Formula; Symmetry; Case; Theory; Remark; Result
GdCrB4; Pbam; -; DFT-r2SCAN; -; energy of formation -0.65 eV per atom
monoclinic RuLa2NaO6; P2_1/c, No. 14; -; DFT-r2SCAN; -; "shear modulus 55 GPa; Young's modulus 143 GPa"
monoclinic V4SnO12; C2, No. 5; -; DFT-HSE06; -; energy of formation -2.22 eV per atom
monoclinic ordered SrIn0.5Al1.5(001) slab; Cm, No. 8; -; DFT-r2SCAN; -; adsorption energy of whole NH3 in r2SCAN -0.75 eV
tetragonal Sn15Pr4Sr; P4/mmm, No. 123; -; OFR2; 4f moments left out; net moment 0.00 μB per atom
cubic potassium tetraselenoantimonate (K3SbSe4); I-43m, No. 217; -; r2SCAN+rVV10; -; "elongation of the equilibrium shape 1; flatness of the equilibrium shape 1; share of the equilibrium shape on its main form of face 83 %; mean surface energy of the equilibrium shape 0.318 J/m²; formation energy of a 5 nm particle -0.946 eV per atom; sphericity of the equilibrium shape 0.93"
orthorhombic TaSbO4; Pbcn, No. 60; -; r2SCAN+rVV10; -; net moment 0.00 μB per atom
BaAg2SnS4; I222; -; the study of doping limits (r2SCAN, against HSE06's band edges); -; "n-type doping limit below the conduction-band bottom 0.70 eV; p-type doping limit above the valence-band top -1.00 eV"
tetragonal Ta4N5; I4/m, No. 87; -; DFT-r2SCAN; -; surface energy of the lowest termination of the easiest face 1.48 J/m²
cubic strontium metaniobate (SrNb2O6); Fm-3m, No. 225; -; r2SCAN+rVV10; -; "shear modulus 115 GPa; Young's modulus 292 GPa"
K2CuNbSe4; Fddd; -; DFT-HSE06; -; computed band gap 2.51 eV
Ca2YNbO6; P21/c; -; DD-r2SCANH with spin-orbit coupling; -; excess of the least direct gap over the band gap by DD-r2SCANH 0.07 eV
monoclinic In8Mg16AsP7N32; Cm, No. 8; -; r2SCANh; -; net moment 0.00 μB per atom
triclinic WBi5Ag18Se18; P1, No. 1; -; r2SCAN+rVV10; -; net moment 0.07 μB per atom
monoclinic RbKMn2Ga4(PO4)6·4H2O; C2, No. 5; -; r2SCAN+U; -; energy of formation -2.15 eV per atom
triclinic Ta8FeLi7O24; P1, No. 1; -; DFT-r2SCAN; -; net moment 0.00 μB per atom
Tb32AgPo31; Pm-3m; -; r2SCAN+rVV10; -; volume 31.3 Å³ per atom
orthorhombic thallium(III) phosphate (TlPO4); Cmcm, No. 63; -; the study of doping limits (r2SCAN, against HSE06's band edges); -; n-type doping limit below the conduction-band bottom -0.75 eV
rhombohedral Zn16PdY2(0001) slab; R3m, No. 160; -; DFT-r2SCAN; -; surface energy 1.17 J/m²
tetragonal ordered Sn0.25Ge0.75(111) slab; P-4m2, No. 115; -; r2SCAN+rVV10; -; surface energy 1.05 J/m²
Sc5As3; Pnma; -; DFT-r2SCAN; -; volume 19.8 Å³ per atom
Ag8In8NTe15; C2; -; HSEsol; -; computed band gap 0.00 eV
Y3TaO7; C2221; -; DFT-r2SCAN; -; net moment 0.00 μB per atom
TiMo2AlC2; P63/mmc; -; DFT-PBEsol; -; energy of formation -0.53 eV per atom
α-VSr2O4(100) slab; I4/mmm, No. 139; -; DFT-r2SCAN; -; adsorption energy of whole CH4 in r2SCAN -0.22 eV
rhombohedral ordered KBr0.5Cl0.5; R-3m, No. 166; -; TDDFT on the F centre (PBE0, in an embedded cluster); -; "mean energy of the F centre's absorption band by TDDFT 2.37 eV; photon energy of the lowest part of the F centre's band by TDDFT 2.24 eV; splitting of the F centre's band by TDDFT 0.19 eV"
ZnGeO3; Pnma; Ca on Ge's site; the study of a defect (r2SCAN, against HSE06's band edges, with one trapped carrier's self-interaction removed); -; defect's formation energy in mid-gap, under the growth that favours it 3.98 eV
monoclinic ordered Ga0.75Al0.25N; Pm, No. 6; ion: Cu, by: interstitial, directions: 1; a learned potential (on structures that it relaxed and DFT didn't); -; migration barrier for interstitial Cu along the easiest path, by a learned potential 0.954 eV
rhombohedral Al3NiHf2(10-11) slab; R-3m, No. 166; -; DFT-r2SCAN; on the Hf side of (10−11), C next to Al and Hf, O to Hf; barrier to splitting adsorbed CO in r2SCAN 1.01 eV
triclinic MoMgLa2O6; P-1, No. 2; -; DFT-r2SCAN; -; energy of formation -3.11 eV per atom
B1 strontium oxide; -; -; DFT-r2SCAN; -; "depth of the self-trapped hole's level 1.32 eV; hole self-trapping energy 0.356 eV"
orthorhombic Zr3Y2Ge4; Pnma, No. 62; -; r2SCAN+rVV10; -; "shear modulus 66 GPa; Young's modulus 165 GPa"